Calculated properties

1. CaCd<sub>2</sub>P<sub>2</sub> [P-3m1], (0001) biaxial strain, ε<sub>∥</sub> = +2%, ε<sub>⊥</sub> = 0: GLLB-SC hole eff. mass (directional harmonic avg.) 0.467 m0
2. Al3PAs2 [P3m1]: DFT (PBE) hole eff. mass (directional harmonic avg.) 0.262 m0
3. InGa<sub>2</sub>AlO<sub>6</sub> [Cm], +1.6% (001) biaxial strain: PBE+D4 (remark: doubtful) hole eff. mass (directional harmonic avg.) 0.919 m0
4. Hf<sub>2</sub>SnSiO<sub>8</sub> [I-4m2]: DFT (PBEsol) (remark: doubtful) hole eff. mass (directional harmonic avg.) 3.791 m0
5. MgCd3Zn4O8 [Pm], +2.25% uniaxial strain along [001], other dimensions held: DFT (PBE) hole eff. mass (directional harmonic avg.) 0.319 m0
6. TaNbV2O10 [Pm], +3.38% shear strain between [010] and [100]: PW91 hole eff. mass (directional harmonic avg.) 2.571 m0, strain-induced change in total energy 1.881 meV per atom, shearing stress 1.382 GPa
7. In4TeSeS2 [Fmm2]: r2SCAN meta-GGA (remark: doubtful: the gap is so narrow that the bands may be inverted) hole eff. mass (directional harmonic avg.) 0.415 m0
8. PbSiN<sub>2</sub> [P3m1], +0.5% (0001) biaxial strain: DFT-LDA hole eff. mass (directional harmonic avg.) 0.442 m0
9. Ge<sub>2</sub>Ga<sub>2</sub>O<sub>5</sub> [P-3m1]: DFT-LDA hole eff. mass (directional harmonic avg.) 1.036 m0
10. Cs2Te3 [Cmc21], +1.5% shear strain between [100] and [010]: DFT (PBEsol) hole eff. mass (directional harmonic avg.) 0.550 m0, strain-induced change in total energy 0.251 meV per atom, shearing stress 0.128 GPa
11. InGaO<sub>3</sub> [I4/mcm]: DFT (PBE) (remark: doubtful) hole eff. mass (directional harmonic avg.) 2.274 m0
12. PbSb2Nb2O9 [I4/mmm]: DFT-LDA hole eff. mass (directional harmonic avg.) 0.776 m0
13. Zr<sub>2</sub>O<sub>3</sub>S [Pmm2], (001) biaxial strain, ε<sub>∥</sub> = +2%, ε<sub>⊥</sub> = 0: DFT (PBE) (remark: doubtful) hole eff. mass (directional harmonic avg.) 1.312 m0
14. Na2S [P63/mmc], at 2 GPa: PBEsol+D3(BJ) hole eff. mass (directional harmonic avg.) 0.532 m0
15. ringwoodite (Mg<sub>2</sub>SiO<sub>4</sub>), [001], [110] shear strain component = +5.4%: DFT (PBEsol) hole eff. mass (directional harmonic avg.) 2.086 m0
16. Cs3As5O9 [P31m]: r2SCAN meta-GGA hole eff. mass (directional harmonic avg.) 1.939 m0
17. La<sub>2</sub>CdSnO<sub>6</sub> [P2<sub>1</sub>/c], [100], [010] shear strain component = +1.2%: DFT (PBEsol) (remark: doubtful) hole eff. mass (directional harmonic avg.) 1.030 m0
18. 51R-SiC [R3m], +4.5% (0001) biaxial strain: DFT (PBE) hole eff. mass (directional harmonic avg.) 0.517 m0, strain-induced change in total energy 68.88 meV per atom, direction-averaged in-plane stress σ<sub>ip</sub> (positive for tension) 21.38 GPa; vs experimental value: unstrained SiC (alpha, wurtzite, P63mc): hole mass = 1 m_e (300 K)
19. high quartz (SiO<sub>2</sub>): DFT-LDA (remark: doubtful) hole eff. mass (directional harmonic avg.) 2.698 m0
20. Ti<sub>2</sub>SnO<sub>6</sub> [C2], +1% (001) biaxial strain: r2SCAN meta-GGA (remark: doubtful) hole eff. mass (directional harmonic avg.) 4.640 m0
21. InGa<sub>2</sub>YN<sub>4</sub> [P3m1]: r2SCAN meta-GGA hole eff. mass (directional harmonic avg.) 0.699 m0
22. InAl<sub>4</sub>P<sub>2</sub>As<sub>3</sub> [R3m], +1% strain applied along the [0001] axis: DFT (PBEsol) hole eff. mass (directional harmonic avg.) 0.252 m0, strain-induced change in total energy 0.879 meV per atom, uniaxial tensile stress (negative in compression) 1.250 GPa
23. ordered Sc<sub>0.8</sub>In<sub>0.2</sub>N [I4/mmm]: DFT (PBE) (remark: doubtful: the gap is so narrow that the bands may be inverted) hole eff. mass (directional harmonic avg.) 0.371 m0
24. ordered Mg<sub>0.2</sub>Zn<sub>0.8</sub>S [R3m], -1.5% (0001) biaxial strain: PBE+D3(BJ) hole eff. mass (directional harmonic avg.) 0.479 m0